Computed values

r2SCAN+U gives NiAuO<sub>2</sub> (space group R-3m) a reflectance at 450 nm of 22 %, a reflectance at 550 nm of 16 %, a reflectance at 633 nm of 11 % and a reflectance at 650 nm of 13 %.

r2SCAN predicts that Y<sub>3</sub>Rh<sub>2</sub>Pd (space group P4/mmm) has a reflectance at 450 nm of 35 %, a reflectance at 550 nm of 45 %, a reflectance at 633 nm of 57 % and a reflectance at 650 nm of 58 %.

r2SCAN gives ZrVSi (space group I4/mmm) a reflectance at 450 nm of 52 %, a reflectance at 550 nm of 54 %, a reflectance at 633 nm of 55 % and a reflectance at 650 nm of 55 %.

r2SCAN gives NbNi<sub>4</sub>As<sub>2</sub> (space group P4<sub>2</sub>/mnm) a reflectance at 450 nm of 47 %, a reflectance at 550 nm of 50 %, a reflectance at 633 nm of 51 % and a reflectance at 650 nm of 52 %.

r2SCAN predicts that Sr<sub>2</sub>MgCu<sub>2</sub> (space group Immm) has a reflectance at 450 nm of 58 %, a reflectance at 550 nm of 69 %, a reflectance at 633 nm of 69 % and a reflectance at 650 nm of 70 %.

r2SCAN predicts that Rh3PtGa2 (space group Pmc21) has a reflectance at 450 nm of 58 %, a reflectance at 550 nm of 63 %, a reflectance at 633 nm of 65 % and a reflectance at 650 nm of 65 %.

r2SCAN predicts that ScHfGe (space group P4/nmm) has a reflectance at 450 nm of 52 %, a reflectance at 550 nm of 51 %, a reflectance at 633 nm of 48 % and a reflectance at 650 nm of 46 %.

r2SCAN predicts that RhGa<sub>5</sub> (space group Cmcm) has a reflectance at 450 nm of 59 %, a reflectance at 550 nm of 58 %, a reflectance at 633 nm of 59 % and a reflectance at 650 nm of 60 %.

r2SCAN+rVV10 gives LaY<sub>2</sub>ScBi<sub>4</sub> (space group P2/m) a reflectance at 450 nm of 43 %, a reflectance at 550 nm of 42 %, a reflectance at 633 nm of 43 % and a reflectance at 650 nm of 43 %.

r2SCAN gives La<sub>3</sub>Au<sub>2</sub> (space group P4/mbm) a reflectance at 450 nm of 61 %, a reflectance at 550 nm of 66 %, a reflectance at 633 nm of 68 % and a reflectance at 650 nm of 68 %.

r2SCAN gives NbCrPt2 (space group P4/mmm) a reflectance at 450 nm of 57 %, a reflectance at 550 nm of 58 %, a reflectance at 633 nm of 56 % and a reflectance at 650 nm of 55 %.

r2SCAN+rVV10 gives Sr<sub>3</sub>CaY<sub>3</sub>Se<sub>8</sub> (space group R-3m) a reflectance at 450 nm of 19 %, a reflectance at 550 nm of 16 %, a reflectance at 633 nm of 14 % and a reflectance at 650 nm of 13 %.

r2SCAN predicts that V<sub>3</sub>WFe<sub>2</sub> (space group P4/mmm) has a reflectance at 450 nm of 55 %, a reflectance at 550 nm of 56 %, a reflectance at 633 nm of 57 % and a reflectance at 650 nm of 57 %.

r2SCAN predicts that Cr<sub>2</sub>RuC (space group R3m) has a reflectance at 450 nm of 68 %, a reflectance at 550 nm of 69 %, a reflectance at 633 nm of 68 % and a reflectance at 650 nm of 68 %.

r2SCAN predicts that PrMg<sub>3</sub> (space group Fm-3m) has a reflectance at 450 nm of 52 %, a reflectance at 550 nm of 58 %, a reflectance at 633 nm of 53 % and a reflectance at 650 nm of 55 %.

r2SCAN+U gives brownmillerite-type Sr<sub>2</sub>Co<sub>2</sub>O<sub>5</sub> (space group Ima2) a reflectance at 450 nm of 23 %, a reflectance at 550 nm of 21 %, a reflectance at 633 nm of 18 % and a reflectance at 650 nm of 17 %.